formula	symmetry	case	method	remark	ΔE_f [eV]
SeTe₂	R3m	neutral antisite selenium on the tellurium sublattice (3-fold site), 48-atom host supercell, Te-rich regime	DFT-LDA	doubtful: it includes the strain energy of another functional's geometry	-0.16
La₃Pt₂Zn₄	C2/m	neutral oxygen in an interstitial position, 27-atom cell, μ_i = μ_i(pure element)	N12	doubtful: it includes the strain energy of another functional's geometry	-3.98
MgPt2Si2	C2/m	neutral Pt-on-Mg antisite, 30-atom cell, from the pure elements	r2SCAN meta-GGA	-	1.28
Sc3Pt4In	R-3m	neutral Sc-on-In antisite, 32-atom cell, from the pure elements	PET-MAD-S 1.6 (machine-learned potential)	-	-1.11
AuInLaSr	F4̄3m	neutral strontium vacancy defect, 32-atom cell, μ_i = μ_i(pure element)	r2SCAN meta-GGA	-	2.30
O₈Ti₃Zr	P4̄m2	neutral titanium vacancy defect (site 2 of 2), 48-atom cell, μ_i = μ_i(pure element)	GGA-PBEsol	-	15.74
Ta2Pd9Zn	P4/mmm	neutral Pd-on-Ta antisite, 24-atom cell, from the pure elements	MACE-MPA-0 (machine-learned potential)	-	1.31
Hf3TaC2N2	Cmmm	neutral Ta vacancy, 32-atom cell, from the pure elements	GGA-PBEsol	-	2.91
AsMg₂Ni₃	R3̄m	neutral antisite arsenic on the nickel sublattice, 24-atom cell, μ_i = μ_i(pure element)	r2SCAN meta-GGA	-	1.12
CSi₃Sn	Cm	neutral tin vacancy defect (4-fold site), 30-atom cell, μ_i = μ_i(pure element)	TM	doubtful: it includes the strain energy of another functional's geometry	-0.17
Al₃As₈In₅	Cm	neutral arsenic vacancy defect (site 7 of 8), 32-atom cell, μ_i = μ_i(pure element)	mBEEF	doubtful: it includes the strain energy of another functional's geometry	2.94
FeTi₄Zn	P4/mmm	neutral titanium vacancy defect (13-fold site), 24-atom cell, μ_i = μ_i(pure element)	r2SCAN+rVV10	-	3.86
CaCu₂Mg₂	I4/mmm	neutral antisite calcium on the copper sublattice, 25-atom cell, μ_i = μ_i(pure element)	GGA-PBEsol	-	1.49
Mg₃S₄Se₂Zn₃	Cm	neutral sulfur vacancy defect (site 2 of 4), 36-atom cell, μ_i = μ_i(pure element)	r2SCAN meta-GGA	-	4.52
C₅Hf₂MoZr₂	R3m	neutral hafnium vacancy defect (site 1 of 2), 30-atom cell, μ_i = μ_i(pure element)	HSE06 hybrid DFT	doubtful: it includes the strain energy of another functional's geometry	10.42
cadmium oxide (CdO)	P6₃mc	neutral cadmium vacancy defect (site 1 of 2), 32-atom host supercell, O-rich regime	MACE-MPA-0 (machine-learned potential)	-	2.11
Ag12Zn3Ga	P4/mmm	neutral Ag vacancy (site 1 of 5), 32-atom cell, from the pure elements	PET-OMat-S (machine-learned potential)	-	0.61
Pt₃Se₈Sn	C2/m	neutral fluorine in an interstitial position, 24-atom cell, μ_i = μ_i(pure element)	rVV10	doubtful: it relaxed to a cell whose proportions differ from the given one's by over 8%	-1.32
N₅Ti₃Zr₂	Immm	neutral titanium vacancy defect (site 1 of 2), 50-atom cell, μ_i = μ_i(pure element)	r2SCAN meta-GGA	-	2.32
CaGaSc	P4/nmm	neutral calcium vacancy defect, 24-atom cell, μ_i = μ_i(pure element)	GGA-PBEsol	-	2.52
Cs₂MgPb	Cmcm	neutral antisite lead on the magnesium sublattice, 32-atom cell, μ_i = μ_i(pure element)	HSE06 hybrid DFT	-	0.26
Br₆CdK₄	R3̄c	neutral bromine vacancy defect, 44-atom cell, μ_i = μ_i(pure element)	HSE06 hybrid DFT	doubtful: it includes the strain energy of another functional's geometry	3.23
BiMg₅Rh₆	C2/m	neutral antisite magnesium on the rhodium sublattice (8-fold site), 36-atom cell, μ_i = μ_i(pure element)	GGA-PBEsol	-	0.43
LaP₄ScY₂	P2/m	neutral scandium self-interstitial, 32-atom cell, μ_i = μ_i(pure element)	AM05	doubtful: it includes the strain energy of another functional's geometry	1.23
Ag₃IrSc₄	R3̄m	neutral scandium vacancy defect (next to 5 Ag, 3 Ir and 6 Sc), 32-atom cell, μ_i = μ_i(pure element)	GGA-PBEsol	doubtful	2.34
Ca₂CuRh₃Sb₄	P4̄m2	neutral antimony vacancy defect (site 1 of 3), 30-atom cell, μ_i = μ_i(pure element)	rev-vdW-DF2	doubtful: it includes the strain energy of another functional's geometry	1.16
As₅Ca₈S	I4̄	neutral calcium vacancy defect (site 1 of 2), 28-atom cell, μ_i = μ_i(pure element)	HSE06 hybrid DFT	doubtful: it includes the strain energy of another functional's geometry	2.39
BiSbSc₂Te₆	Cm	neutral tellurium vacancy defect (site 4 of 6), 30-atom cell, μ_i = μ_i(pure element)	DFT-LDA	doubtful: it includes the strain energy of another functional's geometry	2.57
Al₃CrGe₂Hf₃	P31m	neutral hafnium self-interstitial, 27-atom cell, μ_i = μ_i(pure element)	SCAN+rVV10	doubtful: it includes the strain energy of another functional's geometry	3.86
MnO₈Sb₂Sn	Cmmm	neutral oxygen self-interstitial, 24-atom cell, μ_i = μ_i(pure element)	GGA-PBEsol	not the ground state	2.17
Cu₂LaO₄	I4₁/a	neutral copper vacancy defect, 28-atom cell, μ_i = μ_i(pure element)	r2SCAN meta-GGA	-	3.16
CGe₇Si₄	Cm	neutral germanium vacancy defect (site 4 of 7), 36-atom cell, μ_i = μ_i(pure element)	HSE06 hybrid DFT	doubtful: it includes the strain energy of another functional's geometry	3.61